{"formula": "PdTlSe", "sg": "C2/m, monoclinic", "xc": "r²SCAN+rVV10", "Tl 6s electron count per atom (filled states)": 1.7, "mean energy of the filled thallium 6s states measured from the Fermi level [eV]": -5.56, "Tl 6p electron count per atom (filled states)": 1.2, "Pd 4d electron count per atom (filled states)": 9.1, "mean energy of the filled palladium 4d states measured from the Fermi level [eV]": -2.89, "Se 4p electron count per atom (filled states)": 4.4}